Simulation summary

| formula | case | method | remark | surface-normal component of the infrared intensity per cell [km/mol] |
|---|---|---|---|---|
| α-cristobalite SiO2(101) with 4.9 single silanols per nm² | band of the Si-O stretch of OH bonded to Si (the lower in wavenumber of 2 such; one mode per cell) at the reacting site after the step Zn-O-H* + HfCl4 → Zn-O-HfCl3* + HCl (earlier: ZnMe2 binds at O-H and loses Me as CH4, then H2O replaces the grafted group's Me with OH, releasing CH4), 1.6 nm² cell | rev-vdW-DF2 | not checked against measurements; the product may have lower forms | 17 |